First-principles data

polar orthorhombic (Pca21) ZrO₂ with Ce on 6.25% of the cation sites ((001) film at +3% biaxial strain, one quasi-random Zr30Ce2O64 cell) was studied in HSE06 on r2SCAN+rVV10 geometries (remark: not checked against measurements), where its calculated E_gap (counting any defect levels) equals 3.8 eV.
Within r2SCAN-D4//ωB97X-D3(BJ), the gas-phase dissociative electron attachment e⁻ + HfCp2Cl → HfCp2 + Cl⁻ (remark: not checked against measurements; a ground state's spin is unsure) is found to have a thermochemical threshold Eth(0 K) of 1.85 eV.
Within LAK on r2SCAN geometries, an O atom (bonded to 2 In and 2 Zn at 1.96 to 2.18 Å) in non-crystalline In-Zn oxide of metal composition In:Zn = 1:3 (defect-free, quenched sample 4) (remark: such values missed their lab check; a learned potential made the glass) is found to have a ¹⁷O QCC (C_Q) of -2.76 MHz.
the gas-phase dissociative ionization e⁻ + CH3OO → O2⁺ + CH3 + 2 e⁻ (parent molecule: methylperoxyl radical) was studied in r2SCAN-D4//ωB97X-D3(BJ) (remark: not checked against measurements), where its thermochemical threshold Eth(0 K) equals 13.52 eV.
Within rev-vdW-DF2, complex of Zr_Mo and a nearby H adatom in unsupported monolayer 2H-MoS₂ is found to have a most stable charge state for EF at midgap of -1 e.
Within r2SCAN, an In atom (bonded to 5 O; 3.81 Å from the defect) at an O vacancy (charge +2; the missing O was bonded to 1 Ga and 2 Zn; nearest metals Zn at 2.0 Å, Zn at 2.0 Å, Ga at 2.6 Å, Ga at 2.9 Å and In at 3.7 Å) in InGaZnO₄ in the amorphous phase (remark: not checked against measurements; a learned potential made the glass; includes a lasting rearrangement of the glass; without the cell's charged background, about 0.2 eV higher per unit of positive charge; with the core hole its sign may differ) is found to have a ΔEB(In 1s, initial state) with respect to the pristine-film In average of 0.29 eV and an initial-state contribution to the In 1s binding energy shift, referenced to the same atom with no defect present of 0.22 eV.
A surface O atom (bonded to H and Hf, and to Al of the adsorbate; accepting an H bond from O; level with the adsorbate-free surface's top heavy atom) beside intact adsorbed AlMe2(OiPr) on HfO₂(1̄11) (monoclinic, hydroxylated, 2.3 terminal OH nm⁻² + 2.3 bridging OH nm⁻²) (coverage 0.76 per nm²) was studied in r2SCAN on r2SCAN+rVV10 geometries, where its Q_Bader of O (ground state) equals -1.37 e and its Bader charge on core-ionised O, counting the hole's positive charge equals -0.86 e.
CF₃CHO on the (0001) surface of ruthenium was studied in rev-vdW-DF2, where its change in zero-point vibrational energy (ZPVE) upon adsorption equals 0.03 eV, its q_ads (Bader) equals -0.77 e, its work function change upon adsorption at one adsorbate per 1.02 nm² equals 0.14 eV and its highest harmonic vibrational frequency of the adsorbate equals 2910 cm⁻¹.
Within rev-vdW-DF2, one arsenic atom incorporated on the niobium sublattice of NbSi₂ at 3.3 Å below the silicon-terminated (101̄2) face (remark: metastable, as a structure with a displaced host atom lies lower) is found to have a vertical position of As above the clean surface's outermost atoms of -3.16 Å, an off-site relaxation distance of arsenic of 0.72 Å, a d_min(As–Si) of 2.49 Å, a d_min(As–Nb) of 2.80 Å, an atoms-in-molecules (AIM) charge of arsenic of -0.57 e and a Δr_max (host atoms) of 0.36 Å.
The reaction Zn* + 2 HCl(g) + 2 PEt3(g) → Zn vacancy holding 2 H + ZnCl2(PEt3)2(g) at a top Zn atom (originally bonded to 3 O) on clean wurtzite ZnO(101̄0) surface (1.34 nm² cell) was studied in ωB97M-V//r2SCAN+rVV10 (remark: not checked against measurements), where its net reaction energy per atom removed equals -3.51 eV.
AlOCl₂ → AlCl₂ + O (gas phase) was studied in CCSD(T)//ωB97X-D3(BJ) (remark: not checked against measurements), where its D_0 equals 4.56 eV.
Within ωB97M-V//r2SCAN+rVV10, the etch step *In + *PH + HCl(g) + H2O(g) → *In-Cl + *PH-H + H2O(g) (HCl splitting its H-Cl bond over In and PH, with H2O as the proton's relay) on InP(100)-(2×2), ending in P dimers with one H each (1.39 nm² cell) (remark: not checked against measurements) is found to have an initial-state coadsorption energy E_coads for both molecules (negative values indicate binding) of -0.76 eV, an energy of reaction between the separated reactants and the separated products of -1.08 eV, a reaction energy before product desorption, relative to the separated reactants of -1.25 eV and an energy to desorb the gaseous product of 0.16 eV.
the gas-phase dissociative electron attachment e⁻ + TeI → Te + I⁻ was studied in B2GP-PLYP-D3(BJ)//ωB97X-D3(BJ) (remark: not checked against measurements), where its thermochemical threshold Eth(0 K) equals -1.13 eV.
Within ωB97M-V//r2SCAN+rVV10, the reaction O-HfCl3* + HCOOH → O-HfCl2(O2CH)* + HCl (co-reactant's ligand exchange; following O-H* + HfCl4 → O-HfCl3* + HCl; the grafted Hf is bonded to one O and one OH of the surface) on α-cristobalite SiO2(101) with 4.9 single silanols per nm² (1.63 nm² cell) (remark: not checked against measurements) is found to have an adsorption energy before reaction, E(adsorbed) − E(separated) of -1.09 eV, an E(separated products) − E(separated reactants) of 0.06 eV, a reaction energy at the most stable site found, from separated reactants to separated products of -0.20 eV, a reaction energy ΔE, separated reactants → adsorbed products (before desorption) of -0.07 eV and a desorption energy of the volatile product of 0.13 eV.
Within ωB97M-V/C-PCM//B3LYP-D4, Si–Si scission by OH⁻(aq) at SiF₂-Si in a Si(100) cluster model (edge site, H-terminated Si10 cage) (3 further explicit waters, etchant at 1 mol/L, associative path) (remark: this method missed its lab check; rough, as its top isn't a saddle) is found to have an effective activation Gibbs energy at 25 °C (maximum rise above the lowest preceding minimum, reactants included) of 43.7 kJ mol⁻¹ and a log10 k (Eyring, per bond, k in s⁻¹, 25 °C, 1 M etchant) of 5.1.
Within rev-vdW-DF2, In substituting for one Cu atom at a depth of 1.8 Å in Cu(100) (remark: this method missed its lab check on pure metals) is found to have a substitution energy of In for Cu (In referenced to gas-phase InH₃ minus 3/2 H₂, Cu to solid Cu) of -1.62 eV and a segregation energy ΔE_seg referenced to a like site 5.4 Å beneath the surface (negative values favour this site) of 0.13 eV.
the gas-phase reaction GaCl2(acac) → GaCl2 + acac (acac: acetylacetonato) was studied in CCSD(T)//PBE0-D3(BJ) (remark: not checked against measurements), where its bond dissociation enthalpy, ΔH_298 equals 443.3 kJ mol⁻¹.
the elementary step NH₂N* + * → NH₂* + N* on Rh(111) was studied in r2SCAN+rVV10//rev-vdW-DF2 (remark: not checked against measurements; the slab's lower magnetic state isn't used), where its surface reaction energy ΔE, each adsorbate in its own cell equals -1.26 eV.
Within ωB97M-V//r2SCAN+rVV10, HfI4 adsorbed on amorphous Si₃N₄ film surface with NH₂ and NH site densities of 4.3 and 4.3 nm⁻², respectively (1.16 nm² cell) (remark: not checked against measurements; includes a surface proton's move; one patch of a glass that a learned potential made; the slab has a lower form) is found to have a ΔE_ads for the molecularly adsorbed state (negative = stable) of -2.55 eV.
Within HSE06-D3//r2SCAN+rVV10, SiCl₄ adsorbed on bare C(100)-(2×1), symmetric-dimer reconstruction (coverage 0.99 per nm², reacted: split into SiCl3 (on C) and Cl (on C), 1 Si-Cl bond opened) (remark: the same calculation in r2SCAN+rVV10 missed its lab check; other products may be lower) is found to have a reaction energy for chemisorption from the gas, with reaction at the surface (negative = exothermic) of -2.19 eV.
Within r2SCAN+rVV10, the reaction Ru(dmbd)(CO)3 → Ru(dmbd)(CO)2* + CO* (Ru(dmbd)(CO)3 = tricarbonyl(2,3-dimethylbutadiene)ruthenium) at a full inhibitor layer of acetylacetone (enol) (bound by Hacac → C5H7O2* + ½ H2; 3.4 per nm²), less one molecule per cell, on clean (100) surface of TiN (1.78 nm² cell) is found to have a Bader charge on the reacting Ti atom in the transition state of 1.90 e, a Bader charge on the reacting N atom in the transition state of -1.69 e, a Bader charge on the reacting Ru atom in the transition state of 0.75 e and a Bader charge on the reacting C atom in the transition state of 0.81 e.
The reaction [C4H9S]* + MoCl5 → Cl* + [C4H9S]MoCl4 at a full inhibitor layer of butanethiol (bound by BuSH + OH* → C4H9S* + H2O; 5.7 per nm²), less one molecule per cell, on wz-CoO(0001) with 5.7 bridging OH nm⁻², as a model of the native oxide on cobalt (1.40 nm² cell, gas at 10 Pa) was studied in transition-state theory on optB88-vdW//r2SCAN+rVV10 (remark: not checked against measurements; from a constrained structure, not a true saddle; in the adsorbed product the ligand only bridges to the surface; its electronic state is in doubt; other bonds change too; the adsorbed precursor is ionized, so this holds only at about one per cell; the top may be a constrained point on the way into the layer; this method nearly closes the oxide's gap; with estimated vibrations), where its log10 of the net rate per site in s⁻¹ at 250 °C, ignoring competing reactions equals -3.6, its log10 of the net rate per site in s⁻¹ at 400 °C, ignoring competing reactions equals -2.9 and its log10 of the net rate per site in s⁻¹ at 550 °C, ignoring competing reactions equals -2.4.
Within ωB97M-V//ωB97X-D3(BJ), the WF₂⁺ + NH₂⁻ channel in the electron-impact ion-pair dissociation of gas-phase WF₂(NH₂) (remark: not checked against measurements; a ground state's spin is unsure) is found to have a thermochemical threshold Eth(0 K) of 11.81 eV.
WOCl₄ adsorbed on Si(100)-(2×1) with one OH and one H per dimer, all OH on the same side of the row (coverage 0.85 per nm², intact) was studied in r2SCAN+rVV10 (remark: the gap nearly closes, so it's sensitive to the cell and method), where its adsorbate net charge from Bader analysis equals -0.10 e and its shift in the local vacuum level above the surface upon adsorption equals 0.73 eV.
A surface Zr atom (bonded to 6 O, and to F and C of the adsorbate; 1.2 Å below the adsorbate-free surface's top heavy atom) beside reacted hexafluorobutadiene (split into C4F4 (on O and Zr) and 2 × F (on Zr)) on bare monoclinic ZrO2(-111) (coverage 0.75 per nm²) was studied in HSE06 ΔSCF on r2SCAN+rVV10 geometries (remark: its lab check passed, but had no case like this; its calibration, in a metal, may not carry over; other products may be lower; less sure for a transition metal in a compound), where its binding energy Eb of the zirconium 3d5/2 level with respect to the vacuum level of the surface without adsorbates (calibrated to one measured line) equals 186.79 eV.
Within r2SCAN+rVV10, W(CO)₆/(2×1)-O/Mo(110) with half a monolayer of threefold-site O (coverage 0.89 per nm², intact) (remark: at best metastable, as a reacted form is lower in r2SCAN+rVV10) is found to have a slab deformation energy of 0.55 eV, an adsorbate contribution to the deformation energy of 2.29 eV, an E_int between the deformed adsorbate and surface of -3.75 eV and an adsorption energy contribution from nonlocal vdW correlation of -0.90 eV.
Within r2SCAN on r2SCAN+rVV10 geometries, adsorbed atomic H on clean Ir(111) (coverage 0.98 per nm²) is found to have a Φ (with adsorbate) of 5.54 eV.
Within optB88-vdW//rev-vdW-DF2, the step cyclo[CCCHCHCHCHCHCH]_ads → CHCHCHCHCCCHCH_ads on the IrSi(011) slab terminated by Si (bulk cell axes b < a < c) (remark: not checked against measurements) is found to have a surface reaction energy ΔE, each adsorbate in its own cell of -0.41 eV.
Within HISS, Ca_Al in α-Al₂O₃ (net spin 2 μB at charge +1 and 1 μB at charge 0) is found to have a total mass-weighted distortion ΔQ (+1/0) of 1.73 amu^½ Å and a maximum ionic displacement between the +1 and 0 charge states of 0.17 Å.
the gas-phase reaction ZnH(CF3) → Zn(CF3) + H was studied in a collision-limit estimate on CCSD(T)//PBE0-D3(BJ) (remark: not checked against measurements), where its upper bound on log10(k∞/s⁻¹) at 200 °C equals -20.8, its upper bound on log10(k∞/s⁻¹) at 300 °C equals -14.2 and its upper bound on log10(k∞/s⁻¹) at 400 °C equals -9.6.
Within BEEF-vdW on rescaled rev-vdW-DF2 geometries, Pt(111) with subsurface interstitial N (2.1 N atoms/nm², most stable site up to 2.15 Å deep) (remark: the same calculation in rev-vdW-DF2 missed its lab check on pure metals) is found to have an absorption energy of N relative to NH₃(g) − 3/2 H₂(g) (negative = exothermic) of 1.83 eV and a ΔE vs. N(ads) of 0.66 eV.
Within ωB97M-V/SMD//B3LYP-D4 with 12 explicit outer waters, the reaction [GeF₄(OH)(H₂O)]⁻(aq) ⇌ [GeF₄(OH)₂]²⁻(aq) + H⁺(aq) (remark: this method missed its lab check; the method's mean absolute error on like measurements is 1.6 log units) is found to have a −log₁₀ Ka (T = 25 °C) of 5.2 and a standard Gibbs energy of reaction (ΔrG°) at 25 °C of 29.9 kJ mol⁻¹.